DFT results

Formula  Symmetry  Case  Functional  Result
triclinic GaCoCs₂O₄  P1, #1  -  r²SCAN+rVV10  formation energy -1.75 eV atom⁻¹
CuTaS3  Pnma  no spin  r2SCAN  bulk elastic modulus 49 GPa
tetragonal CdLi₂I₄  I4̄2m, #121  -  HSEsol  net magnetization 0.00 Bohr magnetons per atom
rhombohedral RuNaF₆  R3̄, #148  -  r2SCAN  density 3.40 g cm⁻³; formation energy with respect to competing phases -145 meV per atom; E_coh 3.91 eV atom⁻¹
orthorhombic Cu₂FeBaAs₂  Cmcm, #63  -  r2SCAN  net magnetization 0.00 Bohr magnetons per atom
trigonal Ti₃O₂N₂H  P3̄m1, #164  -  PBE  formation energy -1.95 eV atom⁻¹
AgSbI6  P-31c  -  HSE06  calculated band gap E_g 0.00 eV
hexagonal CuLu₃SiS₇  P6₃, #173  -  PBEsol  formation energy -1.51 eV atom⁻¹
orthorhombic GaNaBr₂Cl₂  Fmm2, #42  -  r2SCAN  net magnetization 0.00 Bohr magnetons per atom
trigonal NiYTeO₆  P3̄1c, #163  -  r2SCAN  V/N 12.0 Å^3/atom
triclinic Ti₂Ag₃F₁₄  P1̄, #2  -  r²SCAN+U  formation energy -2.48 eV atom⁻¹
rhombohedral GdCa₂As₂  R3̄m, #166  -  r2SCAN  largest site-resolved magnetic moment 7.03 μ_B; saturation magnetisation μ_0M_s 0.00 T; abs((N_↑ − N_↓)/(N_↑ + N_↓)) at E_F 0.0 %; min(E_non-FM) − E_FM -27 meV per magnetic atom